CH2CCH2* → CH2CCH* + H* on Al/Rh-terminated RhAl(110) was studied in rev-vdW-DF2 (remark: this method missed its lab check), where its forward activation barrier from the adsorbed reactant equals 0.80 eV and its energy of the activated complex relative to the reactant in the gas phase equals -0.83 eV. Within r2SCAN+rVV10, the ligand transfer F* + SnCl4 → Cl* + SnFCl3, which hands Cl to a top Al atom (originally bonded to 5 F) on α-AlF3(01-12), five-coordinated site (simulation cell with a 1.92 nm² cross-section parallel to the surface) (remark: the ligand ends on another atom) is found to have a Cl-Al distance in the product between the atoms that were meant to bond of 3.94 Å. Within ωB97M-V//ωB97X-D3(BJ), gaseous GaOCl (name: chlorooxogallium) is found to have a change in cation energy upon geometry optimization from the neutral structure of -0.24 eV and an energy of the optimised anion relative to the vertically formed anion of -1.05 eV. the gas-phase dissociation Al(CF3)Cl2 → AlCl2 + CF3 was studied in ωB97M-V//ωB97X-D3(BJ) (remark: not checked against measurements), where its BDE at 0 K equals 3.39 eV. SiCl2N(CH3)2 adsorbed on Si-terminated ZrSi2(021) (axes c < a < b) was studied in optB88-vdW//rev-vdW-DF2 (remark: the same calculation in rev-vdW-DF2 missed its lab check), where its formation energy referenced to gas-phase CH4, NH3, SiH4, HCl and H2 equals -1.67 eV. wurtzite GaN with La on 8.33% of the cation sites (stress-free, one quasi-random Ga44La4N48 cell, single domain) was studied in r2SCAN+rVV10 (remark: this method missed its lab check), where its piezoelectric strain constant d33 equals 4.0 pm/V, its piezoelectric strain constant d31 equals -2.1 pm/V, its piezoelectric strain constant d15 equals -4.8 pm/V and its d33,f (clamped film, along c) equals 2.73 pm/V. C incorporated on the Sb sublattice (C_Sb) in rhombohedral Sb2Te3 (Δμ_i = 0 for all elements, relative to the elemental phases) was studied in rev-vdW-DF2 with HSE06 band edges (remark: an unsure finite-size correction; not checked against measurements), where its formation energy for E_F in the middle of the band gap equals 4.09 eV and its q minimizing the formation energy E_f(q) at E_F = E_g/2 above the VBM equals -1 e. dissociative electron capture by gaseous WHCl3 to give WHCl2⁻ and atomic chlorine was studied in PBE0-D3(BJ)//ωB97X-D3(BJ) (remark: not checked against measurements), where its 0 K thermochemical limit for the reaction equals 2.51 eV. L12 LuPt3 (r2SCAN-optimized geometry) was studied in PBEsol + Boltzmann transport with a constant mean free path (remark: the same calculation in r2SCAN missed its lab check), where its apparent charge-carrier density from the modulus of the mean Hall constant at 295 K equals 1.91 ×10²² cm⁻³ and its Hall mobility per nm of mean free path at 295 K equals 3.13 cm²/(V s). Within HSE06 ΔSCF on r2SCAN+rVV10 geometries, a surface Mg atom (bonded to 5 O, and to O of the adsorbate; 0.1 Å above the adsorbate-free surface's top heavy atom; one of 2 alike) beside reacted acetic acid (split into C2H3O2 (on Mg) and H (on O)) on bare MgO(100) (coverage 0.71 per nm²) (remark: other products may be lower) is found to have a XPS chemical shift of Mg 2p3/2 from the substrate component of 0.69 eV. polar orthorhombic (Pca21) HfO2 with Y on 6.25% of the cation sites and compensating vacancies on 1.56% of the O sites ((001) film at +2% biaxial strain, one quasi-random Hf30Y2O63 cell, single domain, axis 1 the long one and 3 along the polarization as counted from fluorite) was studied in PBEsol (remark: not checked against measurements), where its e33 equals -1.89 C m⁻², its e31 equals -2.67 C m⁻², its e32 equals -1.69 C m⁻², its e15 equals -0.54 C m⁻² and its e24 equals 0.44 C m⁻². an Ir atom inserted into amorphous TaC (atom relaxed after insertion at the largest voids, unweighted mean over sites) was studied in RPBE on r2SCAN geometries (remark: the same calculation in r2SCAN missed its lab check; a learned potential made the glass; the glass settled further at some sites; other atoms move most in some hops; single hops understate the barrier to diffusion), where its lowest barrier for a single hop equals 1.90 eV and its saddle-point energy of the lowest-barrier hop relative to bulk Ir equals 1.22 eV. A Zn atom (bonded to 4 O; 2.69 Å from the defect) at an O vacancy holding two H (charge +2; as one H on metal and a hydroxyl; the missing O was bonded to 1 In, 1 Ga and 2 Zn; nearest metals Ga at 1.9 Å, Zn at 2.0 Å, Zn at 2.2 Å, In at 3.1 Å and Ga at 3.5 Å) in amorphous In-Ga-Zn-O (In:Ga:Zn = 1:3:6) was studied in r2SCAN (remark: such values missed their lab check; a learned potential made the glass; the sign means little, as η is near 1), where its QCC C_Q for Zn-67 equals -11.7 MHz and its η (EFG) equals 0.98. amorphous Ta2O5 bearing 4.7 OH per nm², with adsorbed AlCl3 (undissociated, 0.79 molecules/nm²) was studied in RPBE-D3//r2SCAN+rVV10 (remark: not checked against measurements; partly dissociated, with a bond stretched by over 18%; one small patch, and a learned potential made the glass; the surface is metastable, as it has a lower form), where its E_ad referenced to 0.5 Al2Cl6 equals -1.47 eV. Within HSE06, the F-F pair (F_O–F_i) in baddeleyite-type HfO2 (ground-state configuration in each charge state) (remark: the supercell may bias an open shell's anisotropy; not checked against measurements) is found to have a lowest principal elastic dipole moment at charge -1 and E_F = E_v (positive sign: defect expands the lattice) of 1.0 eV, an intermediate principal value of the elastic dipole tensor (positive = expansive) for charge state -1, Fermi level at the VBM of 3.0 eV and a largest principal value of the elastic dipole tensor in charge state -1 with the Fermi level at the VBM (positive for lattice expansion) of 7.9 eV. Within HSE06 ΔSCF, an O atom (bonded to 2 Si at 1.61 Å with an angle of 149°; 3.2 Å from the defect's centre; 0.8 Å into the amorphous SiO2 from the interface) at a Si dangling bond (backed by two Si and one Ge, a model of the Pb1 centre) (charge 0; spin moment 1 μB; 1.0 Å into the Si0.75Ge0.25 from the interface) in a stack of SiO2/Si0.75Ge0.25(001) stack with the Si0.75Ge0.25 coherently strained to silicon (remark: atoms' shifts narrowly missed their lab check; one small model of the interface; the alloy is an ordered stand-in; the mean of any spin-split line) is found to have an O 1s core-level shift with respect to the mean binding energy in the interior of a-SiO2 without the defect of -0.69 eV. Bi incorporated on the In sublattice (Bi_In) in InAs was studied in HSE06 (remark: a further charge may be stable; this method missed its lab check), where its minimum stable charge state equals 0.00 e. Within RPBE-D3//r2SCAN+rVV10, aniline adsorbed on α-cristobalite SiO2(101) with 2.4 OSiMe3 and 2.4 OH per nm² (undissociated, 0.61 molecules/nm²) (remark: not checked against measurements; distant slab atoms move, so it may depend on the cell's size; one of several forms of this termination) is found to have an adsorption energy (negative if bound) of -0.78 eV. gaseous HfCl3(OSiH3) (name: trichloro(siloxo)hafnium) was studied in binary-encounter-Bethe (BEB) theory on Hartree-Fock orbitals with an ωB97M-V threshold (remark: not checked against measurements; Hartree-Fock's electronic state may differ from DFT's), where its total ionisation cross section σ_ion for 100 eV electrons equals 16.7 Å², its total ionisation cross section σ_ion for 200 eV electrons equals 13.2 Å², its total ionisation cross section σ_ion for 500 eV electrons equals 7.70 Å² and its total ionisation cross section σ_ion for 1000 eV electrons equals 4.65 Å². Within PBE0-D3(BJ)//ωB97X-D3(BJ), the gas-phase ion-pair formation e⁻ + RhCp(CO)(SMe2) → RhCp(SMe2)⁻ + CO⁺ + e⁻ (remark: not checked against measurements) is found to have a 0 K thermochemical limit for the reaction of 15.81 eV. A Ga atom (neighbours O at 1.83, 1.90, 1.95 and 2.05 Å; H at 1.70 Å; nearest metal Zn at 2.90 Å; 1.7 Å from the defect) at interstitial H (charge -1; as H on metal; nearest metals Ga at 1.7 Å, Zn at 1.9 Å, Ga at 2.4 Å, Ga at 2.6 Å and Ga at 3.2 Å) in non-crystalline InGaZnO4 formed by cooling at 3 kelvin per picosecond was studied in r2SCAN (remark: not checked against measurements; a learned potential made the glass; usually not the lowest form at this charge; without the cell's charged background, about 0.2 eV higher per unit of positive charge; with the core hole its sign may differ), where its initial-state Ga 1s core-level binding energy shift relative to the Ga average in the defect-free film equals -0.04 eV and its defect-induced initial-state shift in the Ga 1s binding energy of the same atom equals -0.29 eV. Within transition-state theory on ωB97M-V//r2SCAN+rVV10, the reaction O-H* + HfCl4 → O-HfCl3* + HCl at a full inhibitor layer of bis(dimethylamino)dimethylsilane (bound by SiMe2(NMe2)2 + H* → SiC4H12N* + C2H7N; 1.8 per nm²), less one molecule per cell, on amorphous Al2O3 with 7.2 OH/nm² (1.11 nm² supercell, gas pressure 10 Pa) (remark: not checked against measurements; one patch of a glass that a learned potential made; the slab has a lower form; with estimated vibrations) is found to have an activation energy of the reaction from the adsorbed state, from the local Arrhenius slope at 250 °C of 0.97 eV, a log10 of the surface reaction rate constant relative to the adsorbed state, k in s⁻¹, T = 250 °C of 3.8, a log10 of the reverse rate constant in s⁻¹ at 250 °C of 12.2, an Arrhenius activation energy for product desorption into the gas phase at 250 °C of 0.17 eV, a log10(k_des/s⁻¹) of the gaseous product at 250 °C of 12.9 and a log10 of the fraction of impinging molecules that react at 250 °C of 0.0. Within r2SCAN-D4//ωB97X-D3(BJ), the gas-phase dissociative electron attachment e⁻ + CoCl2(PMe3) → CoCl2⁻ + PMe3 (remark: not checked against measurements) is found to have a 0 K thermochemical limit for the reaction of -1.04 eV. Within HSE06//r2SCAN+rVV10, the removal of one surface atom as SiHF(g) on Si(100)-(2×1), with one H on each dimer atom, after adsorbing 0.8 HF per nm² (1.18 nm² cell) (remark: not checked against measurements; a rebuilt layer, which a real surface needn't reach; an upper bound) is found to have an energy cost of removal at the easiest site found, with any ligands abstracted from the surface of 4.05 eV.